At the PBEsol level, Pt<sub>4</sub>B<sub>3</sub> [No. 15] shows a ⟨d<sub>NN</sub>⟩ (Pt site, 5-fold coordination) of 2.281 Å.